| Compound | Space group | Case | Theory | Remark | Result |
|---|---|---|---|---|---|
| H2S on amorphous HfO2 with fluorine at 6.7 per nm² | - | coverage 0.84 × 10¹⁴ cm⁻², molecular state | r2SCAN+rVV10 | one small patch, and a learned potential made the glass; the surface is metastable, as it has a lower form | adsorbate charge state from Bader charge analysis (net charge, electron gain negative) 0.11 e; adsorption-induced vacuum level shift -0.45 eV |
| amorphous WO3 with 4.1 OH per nm² (a model of tungsten's native oxide) | - | reaction O-H* + Ru(acac)3 → O-Ru(acac)2* + Hacac (Ru(acac)3 = tris(acetylacetonato)ruthenium), 1.46 nm² cell, gas at 10 Pa | transition-state theory on rev-vdW-DF2//r2SCAN+rVV10 | this method missed its lab check on sticking probabilities; a higher saddle may lie on the way; an unconfirmed saddle; one patch of a glass that a learned potential made | activation energy for reaction out of the adsorbed state from the Arrhenius equation at 250 °C 0.90 eV; log10 of the forward rate constant from the adsorbed state (s⁻¹) at 250 °C 3.5; log10 of the reactive sticking coefficient at 250 °C -4.5 |
| sinoite (Si2N2O) | - | O_N, charge 0, spin 1/2, about C1 symmetry, nucleus: N with 3 Si at 1.73 to 1.74 Å, 2.67 Å from the atom with the most spin | r2SCAN on HSE06 geometries | this charge is never the stable one; in a test radical the isotropic part was over 25% off the all-electron value | a_iso(¹⁴N) 10.1 MHz; dipolar hyperfine coupling T of ¹⁴N (A∥ = A_iso + 2T) 2.65 MHz |
| the reaction HCl* + O* → OH* + Cl* on Mo(111) | - | - | harmonic transition-state theory on r2SCAN+rVV10//rev-vdW-DF2 | the same calculation in rev-vdW-DF2 missed its lab check on barriers; no saddle, as the path falls straight to the products; a reactant or product has no intact minimum | common logarithm of the rate constant of the back reaction in s⁻¹ per site, at 300 °C and unit coverages -2.7 |
| initially bare Si0.5Ge0.5(100), with buckled dimers (p(2×2)), after adsorbing 1.6 HCl per nm² | - | reaction HCl(g) → HCl(surface, split or whole), surface area of 1.23 nm² per cell | r2SCAN+rVV10 | this method missed its lab check on metals; one random arrangement of the alloy | mean reaction energy between zero coverage and this coverage -2.47 eV; average reaction energy from 0.8 per nm² to this coverage -2.48 eV |
| amorphous In-Ga-Zn oxide (In:Ga:Zn = 4:2:3) | - | In atom (bonded to 5 O; 3.93 Å from the defect) at an O vacancy holding one H (charge +1; as H on metal; the missing O was bonded to 1 In, 1 Ga and 2 Zn; nearest metals Ga at 1.7 Å, Zn at 2.1 Å, In at 2.5 Å, Zn at 2.8 Å and Zn at 3.5 Å) | LAK on r2SCAN geometries | such values missed their lab check, which had only other elements; a learned potential made the glass | quadrupole coupling constant C_Q of ¹¹⁵In -220 MHz |
| gas-phase reaction BiCl2 → BiCl + Cl | - | - | PBE0-D3(BJ) | - | Bi-Cl internuclear distance to the outgoing ligand in the undissociated reactant 2.427 Å; total bond order to the leaving ligand (Wiberg-Mayer analysis) 0.91; relaxed bond force constant k_relaxed for the bond that dissociates 201 N/m; sum of Bader atomic charges over the leaving ligand in the reactant -0.53 e; D_e (frozen fragment geometries) 315 kJ mol⁻¹ |
| Ti(NMe2)4 adsorbed on bare AlN(10-10) | - | coverage 0.59 × 10¹⁴ cm⁻², molecular state | r2SCAN+rVV10 | partly dissociated, with a bond stretched by over 18% | shortest Ti(adsorbate)-N(surface) bond length 2.03 Å; shortest N(adsorbate)-Al(surface) bond length 1.91 Å; largest-magnitude change in Ti-N bond length on adsorption (signed) 0.395 Å; largest-magnitude change in C-N bond length on adsorption (signed) 0.037 Å; largest-magnitude change in C-H bond length on adsorption (signed) -0.011 Å |
| clean ruthenium (0001) surface | - | HfCl4 adsorbed on a full inhibitor layer of thiophene (bound by thiophene → C4H4S*; 2.5 per nm²), A = 1.57 nm² per cell | r2SCAN+rVV10 | - | d_min(Cl_molecule–Ru_surface) 2.55 Å; minimum Hf(molecule)–S(inhibitor) distance 2.75 Å; precursor Hf height above the top non-hydrogen atom of the undisturbed layer 1.3 Å; Bader charge of the adsorbate -0.13 e |
| clean amorphous InGaZnO4 | - | surface Zn atom (bonded to 3 O, and to F of the adsorbate; 1.8 Å below the adsorbate-free surface's top heavy atom) beside intact adsorbed ClF3, coverage = 0.86/nm2 | PBEsol ΔSCF on r2SCAN+rVV10 geometries | its lab check passed, but had no case like this; one small patch, and a learned potential made the glass; partly dissociated, with a bond stretched by over 18%; at best metastable, as a reacted form is lower | Zn 2p3/2 core-level shift with respect to the substrate line 0.49 eV |
| amorphous SiBCN (hydrogen content 8 at.%, cell composition Si28B24N54C8H10) | - | reaction B-C + NH3 → B-NH2 + H-C of one molecule with one B-C bond, at one 1.72 Å B–C bond selected for a low transition-state energy, attacked B coordinated by 1 N and 2 C, leaving C by 4 B at 87°, 109° and 119° to that bond | r2SCAN+rVV10 | not checked against measurements; the glass is a bond-switching model; this glass's gap and easiest reactions may be those of defects | energy of the unreacted molecule adjacent to the bond vs. the isolated molecule and guest-free glass -1.33 eV |
| (0001) face of beta-Si3N4 carrying 6.0 NH2 and 6.0 NH groups per square nanometer | - | etch step (*N)2(*NH)SiF + H2O(g) → (*N)2SiF(OH)···*NH2 (H2O adding across the Si-N back bond (to *NH); biaxially strained by +2%), simulation cell of 1.56 nm² | transition-state theory on r2SCAN+rVV10 | this method missed its lab check on barriers | log10 reaction rate (s⁻¹ per free site, from gas, 1 Torr, 25 °C) -16.5; log10 reaction rate (s⁻¹ per free site, from gas, 1 Torr, 250 °C) -8.8; log10 reaction rate (s⁻¹ per free site, from gas, 1 Torr, 600 °C) -4.6; log₁₀ of the surface reaction rate constant k (s⁻¹) from the adsorbed state at 25 °C -13.7; log₁₀ of the surface reaction rate constant k (s⁻¹) from the adsorbed state at 250 °C -3.2; log₁₀ of the surface reaction rate constant k (s⁻¹) from the adsorbed state at 600 °C 2.3 |
| gaseous AsOF⁻ | - | doublet, anion of: fluorooxoarsenic | ωB97X-D3(BJ) | - | harmonic frequency 1 of 3 (lowest to highest) 276 cm-1; harmonic frequency 2 of 3 (lowest to highest) 509 cm-1; harmonic frequency 3 of 3 (lowest to highest) 926 cm-1 |
| single K atom on freestanding monolayer 1H-WSe2 with one W and its six coordinating Se atoms removed | - | activated state for permeation through the membrane | r2SCAN+rVV10 | - | atom-to-midplane distance of the sheet 0.00 Å; Bader partial charge of potassium 0.71 e; site-projected moment of K (Hirshfeld scheme) 0.01 μB; net magnetic moment (spin) 1 μB; nearest-neighbour K–W distance 3.28 Å; deformation energy of the sheet 0.11 eV |
| the reaction Ir(CH2CHCHCH2)(Cp)* + O* → Ir(CH2CHCCH2)(Cp)* + OH* on Ir(111) | - | - | harmonic transition-state theory on r2SCAN+rVV10//rev-vdW-DF2 | the same calculation in rev-vdW-DF2 missed its lab check on barriers; a lower path, on which other bonds change too, may exist; no saddle was found on the path | log10 of the forward rate coefficient in s⁻¹ per surface site at 200 °C, for unit coverages of the reactants 8.4; log10 of the forward rate coefficient in s⁻¹ per surface site at 300 °C, for unit coverages of the reactants 9.4; log10 of the forward rate coefficient in s⁻¹ per surface site at 400 °C, for unit coverages of the reactants 10.1; common logarithm of the rate constant of the back reaction in s⁻¹ per site, at 300 °C and unit coverages -18.3 |
| wurtzite GaN with Sc on 8.33% of the cation sites | - | (0001) film at +2% biaxial strain, one quasi-random Ga44Sc4N48 cell | r2SCAN+rVV10 | not checked against measurements | ε_⊥^S (static, E ⊥ c) 10.44; static dielectric constant parallel to c at constant strain, ε_∥^S 11.59 |
| gas-phase dissociation Si(SiMe3)F2⁺ → Si(SiMe3)F⁺ + F | - | - | ωB97M-V//ωB97X-D3(BJ) | not checked against measurements | dissociation energy D_0 6.14 eV |
| H–I bond cleavage in adsorbed HI, leaving H* and I*, on NiSi(111) with mixed Ni/Si termination | - | - | harmonic transition-state theory on RPBE//rev-vdW-DF2 | the saddle is mainly another motion than the bond's breaking | lg(k_fwd/s⁻¹) at 200 °C 12.3; lg(k_fwd/s⁻¹) at 300 °C 12.4; lg(k_fwd/s⁻¹) at 400 °C 12.4; common logarithm of the rate constant of the back reaction in s⁻¹ per site, at 300 °C and unit coverages -3.0; log10 of the reactive sticking coefficient at 300 °C -3.0 |
| an N vacancy near the interface of Al2O3 on Al0.25Ga0.75N(0001) | - | 6.1 Å into the Al0.25Ga0.75N from interface 2, the N face, (000-1), of Al0.25Ga0.75N against Al2O3, at a site bonded to 1 Al + 3 Ga | TASK | one site in one model; the same calculation in HSE06 missed its lab check | E_t − E_v (+3/+1), Al0.25Ga0.75N 0.00 eV; E_t − E_v (+1/0), Al0.25Ga0.75N 2.91 eV; E_t − E_v (0/-1), Al0.25Ga0.75N 3.16 eV |
| gaseous Si(vinyl)F | - | name: fluoro(vinyl)silicon | ωB97X-D3(BJ) | - | Hirshfeld charge on Si 0.30 e; Hirshfeld partial charge on the CH=CH2 group -0.09 e; Hirshfeld charge on F -0.21 e |
| otherwise H-terminated Si(110) | - | reaction AlCl3(g) → AlCl2* + Cl* (dissociative adsorption) at two bonded surface atoms (bare Si and bare Si), A = 1.25 nm² per surface cell | transition-state theory on HSE06-D3(BJ)//r2SCAN+rVV10 with a ωB97M-V cluster correction | r2SCAN+rVV10 missed its lab check on barriers; a higher saddle may lie on the way; the saddle covers only a later part of the step | base-10 logarithm of the rate constant (s⁻¹) at 1000 °C, with the start of the path as the reference state 12.5 |
| Cl adatom on clean Cu(100) | - | adsorbate loading of 0.99 per nm² | RPBE | - | shortest Cl(adsorbate)-Cu(surface) bond length 2.55 Å |
| surface reaction CH2OH_ads → CHOH_ads + H_ads on RhAl(110), Al/Rh termination | - | - | optB88-vdW//rev-vdW-DF2 | not checked against measurements | Δ_rE for separately adsorbed species 0.24 eV |
| C in an interstitial site at the commensurate NiAl(110)/low-quartz SiO2(0001) interface with O termination on the SiO2 side | - | solute coverage 1 atom per 1.74 nm², 15:8 coincidence cell, 30° rotation, SiO2 strained 2.9% and 0.8% | RPBE | not checked against measurements; an idealized interface, with no sites tried inside the SiO2; the partner has distorted | most negative segregation energy from an interstitial site in bulk NiAl (negative if segregation is favoured) -2.04 eV |
| third transition state in the aqueous cleavage of the Si-N bond of Si(OH)2-NH in the ring Si(OH)2NH(SiH2NH)3 (a cluster model of silicon nitride) by water (helped by H3PO4) | - | 3 further explicit waters, etchant at 1 mol/L, associative path; at this point: Si-N breaks | B3LYP-D4/C-PCM | - | Si–N distance to the leaving group 2.473 Å; magnitude of the imaginary wavenumber 160 cm-1 |
| amorphous In-Ga-Zn oxide (In:Ga:Zn = 1:3:6) | - | mean spectrum of 8 random O atoms, defect-free, quenched sample 3, 1 eV broadening, energy scale calibrated to ZnO's measured peak | LAK with a full core hole on r2SCAN geometries | not checked against measurements; a learned potential made the glass | O K-edge absorption intensity at the top of peak 1 of 2 (as a cross section) 1.09 Mb; O K-edge XAS peak cross-section (peak 2 of 2) 0.82 Mb |
| yttrium and tantalum co-doped Hf0.5Zr0.5O2, monoclinic P21/c polymorph, 6.25% and 6.25% of cation sites respectively | - | coherent with the (001) plane of the polar phase at 0% biaxial strain, in its own most stable orientation, one SQS supercell (Hf14Zr14Y2Ta2O64) | PBEsol | not checked against measurements | short lattice constant of the pseudocubic cell 5.044 Å; second-longest pseudocubic lattice parameter 5.247 Å; longest pseudocubic lattice parameter 5.276 Å |
| Pt in place of one Si atom 4.4 Å below the Si-terminated tetragonal MoSi2(112) surface | - | - | r2SCAN+rVV10 on rescaled rev-vdW-DF2 geometries | the same calculation in rev-vdW-DF2 missed its lab check on pure metals | E_sub (Pt replacing Si, solid Pt and Si as references) 2.36 eV |
| SiO2(0001) (α-quartz, 9.7 geminal SiOH/nm²) | - | ordered monolayer of the silanetriol C11H26O3Si (O-H* + R-Si(OH)3 → O-Si(OH)2R* + H2O, R = undecyl), packing density 3.25 molecules/nm², 2 per supercell | BEEF-vdW on rev-vdW-DF2 geometries | this kind of calculation missed its lab check; such changes were mostly too negative; the silanes aren't cross-linked; includes a rearrangement of the surface | work function shift ΔΦ on coating (vacuum-level step, excluding band bending) -0.31 eV |
| reaction 1/2 [RhCl(CO)2]2(g) + 1/2 chd(g) → Rh(s) + 1/2 C6H6(g) + 2 CO(g) + HCl(g) | - | chd: 1,3-cyclohexadiene | optB88-vdW//rev-vdW-DF2 | this method missed its lab check, putting depositions too far uphill | reaction energy (electronic) 1.51 eV; ΔG at 200 °C with each gas at 1 bar -0.32 eV; ΔG at 300 °C with each gas at 1 bar -0.66 eV; ΔG at 400 °C with each gas at 1 bar -0.99 eV |
| reaction Re(OH)3(g) + e⁻ → Re(OH)2⁺(g) + OH(g) + 2e⁻ | - | - | PBE0-D3(BJ)//ωB97X-D3(BJ) | not checked against measurements; includes a large, rough spin-orbit shift; a ground state's spin is unsure | 0 K thermochemical threshold energy 11.60 eV |
| NiSi2 | Fm-3m | - | RPBE + defect scattering theory | not checked against measurements; this defect holds the excess only below a site fraction of about 1e-04 at 400 °C; the real crystal may never be dilute in its defects | ρ_0 per at.% excess Ni (dilute limit, Si vacancies) 35.1 micro-ohm cm |